SnF$_4$(001), reaction Sn* + CO(g) → Sn(CO)* at a top Sn atom (originally bonded to 6 F), in-plane supercell area: 1.65 nm2 by HSE06-D3(BJ)//r²SCAN+rVV10 (remark: not checked against measurements; a state may be metastable) -> ΔE$_{rxn}$ for the ligand-uptake step 0.44 eV
CuBr(110), reaction Cu* + Br* + Hacac(g) → Cu(acac)* + HBr(g) at a top Cu atom (originally bonded to 3 Br), in-plane supercell area: 1.78 nm2 by RPBE//r²SCAN+rVV10 (remark: not checked against measurements; the whole slab distorted, so it may not be the real surface) -> ΔE$_{rxn}$ for the ligand-uptake step 1.74 eV
CrF3(01-12) at its fivefold site, reaction Cr(hfac)* + F* + Hhfac(g) → Cr(hfac)2* + HF(g) at a top Cr atom (originally bonded to 5 F), 1.27 nm² cell by RPBE//r²SCAN+rVV10 (remark: not checked against measurements; a state may be metastable) -> ΔE$_{rxn}$ for the ligand-uptake step 1.92 eV
bare amorphous Al2O3, reaction Al(OCH3)* + CH3OH(g) → Al(OCH3)2* + H* (on O) at a top Al atom (originally bonded to 3 O), 1.11 nm² cell by HSE06-D3(BJ)//r²SCAN+rVV10 (remark: not checked against measurements; one patch of a glass that a learned potential made) -> ΔE$_{rxn}$ for the ligand-uptake step -1.89 eV
β-ZrF$_4$(100) surface, reaction Zr(acnac)* + F* + Hacnac(g) → Zr(acnac)2* + HF(g) (acnac = 4-iminopent-2-en-2-olate) at a top Zr atom (originally bonded to 6 F), in-plane supercell area: 1.54 nm2 by HSE06-D3(BJ)//r²SCAN+rVV10 (remark: not checked against measurements; a state may be metastable; crowded by its periodic images) -> ΔE$_{rxn}$ for the ligand-uptake step 0.31 eV
six-coordinated surface site of ScF$_3$(100), reaction Sc(OCH3)* + F* + CH3OH(g) → Sc(OCH3)2* + HF(g) at a top Sc atom (originally bonded to 6 F), in-plane supercell area: 1.62 nm2 by rev-vdW-DF2//r²SCAN+rVV10 (remark: not checked against measurements) -> ΔE$_{rxn}$ for the ligand-uptake step 0.47 eV
clean bixbyite In$_2$O$_3$(111), reaction InCl3(N2H4)* + N2H4(g) → InCl3(N2H4)2* at a top In atom (originally bonded to 5 O), in-plane supercell area: 1.78 nm2 by HSE06-D3(BJ)//r²SCAN+rVV10 (remark: not checked against measurements; a state may be metastable) -> ΔE$_{rxn}$ for the ligand-uptake step -1.55 eV
fluorinated rutile SnO$_2$(110) slab with 9.3 surface F per nm², reaction Sn* + NMe3(g) → Sn(NMe3)* at a top Sn atom (originally bonded to 5 O and 1 F), in-plane supercell area: 1.29 nm2 by RPBE//r²SCAN+rVV10 (remark: not checked against measurements; a state may be metastable; sensitive to the slab's thickness) -> ΔE$_{rxn}$ for the ligand-uptake step 1.14 eV
bare β-Ga2O3(010), reaction Ga(dmae)2* + Hdmae(g) → Ga(dmae)3* + H* (on O) (dmae = 2-dimethylaminoethoxide) at a top Ga atom (originally bonded to 3 O), 1.37 nm² cell by ωB97M-V//r²SCAN+rVV10 (remark: not checked against measurements; a state may be metastable; crowded by its periodic images; the surface is metastable, as it has a lower form) -> ΔE$_{rxn}$ for the ligand-uptake step -1.54 eV
α-AlF$_3$(11$\bar{2}$0) surface, reaction Al* + F* + HBr(g) → AlBr* + HF(g) at a top Al atom (originally bonded to 5 F), in-plane supercell area: 1.39 nm2 by ωB97M-V//r²SCAN+rVV10 (remark: not checked against measurements) -> ΔE$_{rxn}$ for the ligand-uptake step 0.23 eV
HfF$_4$($\bar{1}$11), reaction Hf* + F* + SiCl4(g) → HfCl* + SiFCl3(g) at a top Hf atom (originally bonded to 6 F), in-plane supercell area: 1.78 nm2 by rev-vdW-DF2//r²SCAN+rVV10 (remark: not checked against measurements) -> ΔE$_{rxn}$ for the ligand-uptake step -0.24 eV
amorphous ZrF4, reaction Zr* + F* + Zn(C2H5)2(g) → Zr(C2H5)* + ZnF(C2H5)(g) at a top Zr atom (originally bonded to 6 F), 1.39 nm² cell by RPBE//r²SCAN+rVV10 (remark: not checked against measurements; one site of one small amorphous model) -> ΔE$_{rxn}$ for the ligand-uptake step 1.10 eV